Calculated properties

IrPtGe2 [Pmc21]
functional: GGA-PBE
V/N: 16.3 Å^3/atom